Calculated properties

amorphous multicomponent oxide with In, Ga and Zn cations in a mole ratio of 1:2:1, Ga atom (bonded to 5 O; 3.68 Å from the defect) at an O vacancy (charge 0; the missing O was bonded to 2 Ga and 1 Zn; nearest metals Zn at 1.6 Å, Ga at 1.7 Å, Ga at 2.3 Å, Ga at 2.8 Å and Zn at 3.7 Å) | r2SCAN meta-GGA (remark: such values missed their lab check; a learned potential made the glass) | quadrupole interaction constant C_Q of the ⁷¹Ga nucleus: -11.5 MHz | asymmetry ηQ of the quadrupole coupling tensor: 0.73
amorphous In-Ga oxide (In:Ga = 2:1), Ga atom (neighbours O at 1.95, 1.98, 1.99, 1.99 and 2.01 Å; H at 1.75 Å; nearest metal In at 2.97 Å; 1.75 Å from the defect) at an O vacancy holding one H (charge -1; as H on metal; the missing O was bonded to 2 In and 1 Ga; nearest metals Ga at 1.5 Å, In at 2.0 Å, In at 2.6 Å, In at 3.2 Å and Ga at 3.2 Å) | r2SCAN meta-GGA (remark: such values missed their lab check; a learned potential made the glass; it may ionize in a larger cell; metals trap two of the electrons, and in HSE06 such forms are almost never as stable as charge +1) | quadrupole interaction constant C_Q of the ⁷¹Ga nucleus: 7.7 MHz | asymmetry ηQ of the quadrupole coupling tensor: 0.55
a-Ga-Zn-O (cation ratio Ga:Zn = 1:2), Ga atom (bonded to 4 O at 1.82 to 1.86 Å) (the higher in coupling of 2 such), defect-free, quenched sample 3 | LAK on r2SCAN geometries (remark: such values missed their lab check; a learned potential made the glass) | quadrupole interaction constant C_Q of the ⁷¹Ga nucleus: 10.9 MHz
a-Ga-Zn-O (cation ratio Ga:Zn = 5:1), Ga atom (bonded to 4 O; 3.56 Å from the defect) at interstitial H (charge +1; as a hydroxyl; nearest metals Ga at 2.4 Å, Ga at 2.4 Å, Ga at 2.6 Å, Zn at 2.7 Å and Zn at 3.1 Å) | LAK on r2SCAN geometries (remark: such values missed their lab check; a learned potential made the glass) | quadrupole interaction constant C_Q of the ⁷¹Ga nucleus: 20.8 MHz
a-In-Ga-O (cation ratio In:Ga = 1:1), Ga atom (bonded to 4 O at 1.78 to 1.88 Å), defect-free, quenched sample 8 | r2SCAN with semicore states (remark: such values missed their lab check; a learned potential made the glass) | quadrupole interaction constant C_Q of the ⁷¹Ga nucleus: -13.0 MHz
amorphous multicomponent oxide with In, Ga and Zn cations in a mole ratio of 3:1:1, Ga atom (bonded to 5 O at 1.86 to 2.05 Å), defect-free, quenched sample 5 | r2SCAN with semicore states (remark: such values missed their lab check; a learned potential made the glass) | quadrupole interaction constant C_Q of the ⁷¹Ga nucleus: -6.7 MHz
amorphous multicomponent oxide with In, Ga and Zn cations in a mole ratio of 1:4:1, Ga atom (neighbours O at 1.83, 1.87 and 1.88 Å; H at 1.60 Å; nearest metal Ga at 3.04 Å; 1.6 Å from the defect) at an O vacancy holding one H (charge -1; as H on metal; the missing O was bonded to 1 In, 1 Ga and 1 Zn; nearest metals Ga at 1.7 Å, In at 2.0 Å, Zn at 2.2 Å, Ga at 3.2 Å and Ga at 3.7 Å) | r2SCAN meta-GGA (remark: such values missed their lab check; a learned potential made the glass; metals trap two of the electrons, and in HSE06 such forms are almost never as stable as charge +1) | quadrupole interaction constant C_Q of the ⁷¹Ga nucleus: 15.3 MHz | asymmetry ηQ of the quadrupole coupling tensor: 0.53
a-In-Ga-O (cation ratio In:Ga = 1:5), Ga atom (bonded to 6 O at 1.88 to 2.10 Å), defect-free, quenched sample 4 | r2SCAN with semicore states (remark: such values missed their lab check; a learned potential made the glass) | quadrupole interaction constant C_Q of the ⁷¹Ga nucleus: 11.4 MHz
a-Ga-Zn-O (cation ratio Ga:Zn = 2:1), Ga atom (bonded to 4 O; 3.11 Å from the defect) at an O vacancy holding one H (charge -1; as H on metal; the missing O was bonded to 2 Ga and 1 Zn; nearest metals Ga at 1.6 Å, Zn at 1.8 Å, Ga at 3.1 Å, Zn at 3.4 Å and Ga at 3.5 Å) | r2SCAN meta-GGA (remark: such values missed their lab check; a learned potential made the glass; metals trap two of the electrons) | quadrupole interaction constant C_Q of the ⁷¹Ga nucleus: 17.7 MHz | asymmetry ηQ of the quadrupole coupling tensor: 0.14
amorphous Ga2O3, Ga atom (bonded to 5 O at 1.89 to 2.16 Å), defect-free, quenched sample 5 | r2SCAN with semicore states (remark: such values missed their lab check; a learned potential made the glass) | quadrupole interaction constant C_Q of the ⁷¹Ga nucleus: 9.2 MHz
amorphous In-Ga-Zn oxide (In:Ga:Zn = 3:2:1), Ga atom (bonded to 4 O at 1.82 to 1.88 Å), defect-free, quenched sample 8 | r2SCAN with semicore states (remark: such values missed their lab check; a learned potential made the glass; the sign means little, as η is near 1) | quadrupole interaction constant C_Q of the ⁷¹Ga nucleus: 16.4 MHz
amorphous InGaZnO4, Ga atom (with a share of the trapped electrons; neighbours O at 1.87, 1.89 and 1.90 Å; nearest metal Zn at 2.63 Å; 1.89 Å from the defect) at an O vacancy holding one H (charge -1; as H on metal; the missing O was bonded to 1 Ga and 3 Zn; nearest metals Zn at 1.6 Å, Zn at 1.8 Å, Ga at 1.9 Å, Zn at 2.0 Å and In at 3.4 Å) | HSE06 on r2SCAN geometries (remark: such values missed their lab check; a learned potential made the glass; metals trap two of the electrons, and in HSE06 such forms are almost never as stable as charge +1) | quadrupole interaction constant C_Q of the ⁷¹Ga nucleus: -12.0 MHz | asymmetry ηQ of the quadrupole coupling tensor: 0.40